Calculated properties

Ag-Cu compound AgCu5 (#164) / EAM (force field) / Hill shear modulus 25.13 GPa / E_VRH 70.32 GPa / elastic stiffness constant C11 149.0 GPa / elastic stiffness constant C12 91.83 GPa / elastic stiffness constant C13 88.70 GPa / elastic stiffness constant C33 225.3 GPa
francium silver copper sulfide FrAgCu2S2 (#15), P-1 configuration / PET-MAD-S 1.6 (machine-learned potential) (remark: doubtful: it relaxed to a cell whose proportions differ from the given one's by over 8%) / Hill shear modulus 6.42 GPa / E_VRH 16.47 GPa / maximum phonon frequency at Γ (simulation cell) 395.5 cm^-1 / isotropic Poisson ratio (VRH) 0.283 / speed of sound (longitudinal, polycrystalline) 2.094 km/s / transverse elastic wave velocity in the polycrystal 1.152 km/s